BN (space group F-43m), Sb on B's site, charge +1, 1 unpaired electron by r2SCAN + T-matrix (remark: not checked against measurements; the defect's scattering is probably a little low; a charged defect's resonance can depend on the cell's size; leaves out scattering by the defect's spin or reorientation) -> lowest-lying phonon scattering resonance frequency, phase-shift derived, sharp or broad 5.2 THz
amorphous Ga-Zn oxide (Ga:Zn = 1:1), Zn atom (bonded to 5 O; to 4 O without the defect; 3.72 Å from the defect) at an O vacancy (charge +2; the missing O was bonded to 2 Ga and 1 Zn; nearest metals Zn at 2.1 Å, Ga at 2.1 Å, Ga at 2.5 Å, Ga at 3.1 Å and Ga at 3.7 Å) by LAK on r2SCAN geometries (remark: such values missed their lab check; a learned potential made the glass; includes a lasting rearrangement of the glass) -> zinc-67 quadrupolar coupling C_Q 18.9 MHz
RuSi (space group Pm-3m), Zn$_{\mathrm{Ru}}$ defect, element-rich limits at μ$_i$ = μ$_i$(pure element) or where a vacancy formation energy reaches zero, other compounds neglected by PBEsol on r2SCAN geometries (remark: not checked against measurements) -> solution energy of Zn under Ru-rich conditions, relative to bulk Zn 2.71 eV, solution energy of Zn under Si-rich conditions, relative to bulk Zn 1.79 eV
bare Al(111) surface, Cl atom (in Cl2HSi; bonded to Si, and to Al of the surface) of reacted SiHCl3 (split into Cl2HSi (on Al) and Cl (on Al)), surface concentration Γ = 0.91 nm⁻² by r2SCAN ΔSCF on r2SCAN+rVV10 geometries (remark: not checked against measurements; other products may be lower) -> ΔBE(Cl 2p3/2) vs. Cl bonded to Si in SiHCl$_3$(g) (adsorbate-free surface work function Φ added) -3.11 eV, Cl 2p3/2 BE shift, initial-state part (adsorbate-free surface WF added, reference: Cl bonded to Si in gas-phase SiHCl$_3$) -0.33 eV, electronic relaxation part of the work-function-corrected chlorine 2p3/2 XPS shift vs. Cl attached to Si in SiHCl$_3$ vapour (Φ of the adsorbate-free surface added) -2.78 eV
Hf$_{0.5}$Zr$_{0.5}$O$_2$:S in the polar Pca21 orthorhombic phase, 1.56% anion-site substitution, no applied stress, random alloy modelled by one Hf$_{16}$Zr$_{16}$O$_{63}$S SQS, single-domain, axis convention: 1 the longest axis, 3 parallel to P on the fluorite-referenced branch by PBEsol (remark: not checked against measurements) -> piezoelectric modulus e$_{33}$ -1.48 C/m2, piezoelectric modulus e$_{31}$ -1.51 C/m2, piezoelectric modulus e$_{32}$ -1.59 C/m2, piezoelectric modulus e$_{15}$ -0.24 C/m2, piezoelectric modulus e$_{24}$ 0.76 C/m2
nonpolar orthorhombic Pbcn polymorph of Hf$_{0.75}$Zr$_{0.25}$O$_2$ at an Ge cation fraction of 3.12%, relaxed lattice parameters and positions (zero stress), one Hf$_{23}$Zr$_8$GeO$_{64}$ SQS, no configurational averaging by HSE06 on r2SCAN+rVV10 geometries (remark: not checked against measurements) -> calculated bandgap (counting any defect levels) 5.8 eV
rutile GeO$_2$ (space group P4$_2$/mnm), Bi$_{\mathrm{Ge}}$ defect by r2SCAN with HSE06 band edges (remark: such peaks were too low in GaN; this method missed its lab check on levels) -> photoluminescence peak energy for radiative recombination of a valence-band hole with the defect in charge state 0 1.73 eV
monoclinic HfO2 (space group P21/c), Sc on Hf's site next to a vacancy of O, in its lowest form at each charge by HSE06 (remark: the supercell may bias an open shell's anisotropy; its two charges lie on unlike sites or axes; not checked against measurements) -> defect level E(0/-1) − E$_v$, hydrostatic strain with ΔV/V₀ = -1.5% 4.548 eV, defect level E(0/-1) − E$_v$, hydrostatic strain with ΔV/V₀ = +1.5% 4.515 eV, (0/-1) charge transition level above the VBM at -2% biaxial strain in the (001) plane 4.662 eV, (0/-1) charge transition level above the VBM at +2% biaxial strain in the (001) plane 4.434 eV, ε(0/-1) − E$_{VBM}$ under [100] uniaxial stress at -1% strain 4.570 eV, ε(0/-1) − E$_{VBM}$ under [100] uniaxial stress at +1% strain 4.491 eV
the reaction MoBr4* → MoBr3* + Br* on Si-terminated hexagonal MoSi2(10-11) by rev-vdW-DF2 (remark: this method missed its lab check; the surface itself rearranges; it probably has a faster way to split) -> activation barrier relative to the adsorbed reactant 0.15 eV, apparent activation barrier, referenced to the gas-phase reactant -3.14 eV
CH$_3$CH$_2$CH$_2$CH$_3$* → CH$_3$CH$_2$CH$_2$CH$_2$* + H* on Si-terminated TiSi(210) (b < c < a) by r2SCAN+rVV10//rev-vdW-DF2 (remark: the same calculation in rev-vdW-DF2 missed its lab check) -> activation barrier relative to the adsorbed reactant 1.18 eV, apparent activation barrier, referenced to the gas-phase reactant 0.66 eV
OH-terminated α-cristobalite SiO$_2$(101) with 4.9 OH nm⁻² as single silanols, reaction Al-O-H* + Zr(NMe2)4 → Al-O-Zr(NMe2)3* + HNMe2 (next cycle's ligand exchange; following O-H* + AlMe3 → O-AlMe2* + CH4 and then O-AlMe2* + H2O → O-AlMe(OH)* + CH4 and then O-AlMe(OH)* + H2O → O-Al(OH)2* + CH4; the grafted Al is bonded to one O and one OH of the surface), cell area 1.63 nm² by r2SCAN+rVV10 (remark: not checked against measurements; other bonds change too; the starting surface has a lower form) -> ΔE$_{rxn}$ (separated reactants → separated products) -1.18 eV, ΔE (separated reactants → adsorbed products, before desorption) -3.01 eV, volatile by-product desorption energy 1.83 eV
zinc blende BeO doped with 41.7% Mg on the cation sites, relaxed lattice parameters and positions (zero stress), one Be$_{28}$Mg$_{20}$O$_{48}$ SQS, no configurational averaging by LDA (remark: not checked against measurements) -> energy above the wurtzite phase 30.4 meV per formula unit
OH-terminated amorphous Al$_2$O$_3$ (7.2 OH nm⁻²), band of the O-H stretch of hydrogen-bonded OH bonded to three Al (one mode per cell) at the reacting site before the step O-H* + HfCl4 → O-HfCl3* + HCl, 1.1 nm² surface cell by PBEsol (remark: one small patch, and a learned potential made the glass; other bonds also changed, which the equation doesn't show) -> mean bond distance of the stretching bonds 1.112 Å
H$_2$* + Cl* → HCl* + H* on Al/Sc-terminated Al$_3$Sc(111) with a Cl precoverage of 8.6 per nm², supercell area of 1.16 nm² by optB88-vdW//rev-vdW-DF2 (remark: the same calculation in rev-vdW-DF2 missed its lab check on clean surfaces' barriers) -> E$_{TS}$ − E$_{IS}$, with the reactants adsorbed separately as the initial state 1.40 eV, activation barrier for the back reaction starting from separately adsorbed products 0.52 eV
interstitial O near the a-HfO$_2$/a-InGaZn$_4$O$_7$ interface, a-HfO$_2$, 2.4 Å from interface 1, bonding 3 Hf + 1 O (charge +2) / 4 Hf (charge -2), E$_F$ = E$_v$ of a-InGaZn$_4$O$_7$, vs. the O$_2$ molecule by HSE06 (remark: one site in one model; the defect moves or rebonds away from this site; not checked against measurements) -> formation energy, charge state +2 -1.75 eV, formation energy, charge state 0 0.60 eV
rock-salt MgO, Sc$_{\mathrm{Mg}}$-Vac$_{\mathrm{Mg}}$, charge 0, spin 1/2, about Cs symmetry, nucleus: Sc with 6 O at 2.03 to 2.18 Å, part of the defect, 4.59 Å from the atom with the most spin by PBEsol on HSE06 geometries (remark: not checked against measurements; HSE06, which gave the structure, may spread the hole too far) -> nuclear quadrupole coupling constant of ⁴⁵Sc 8.78 MHz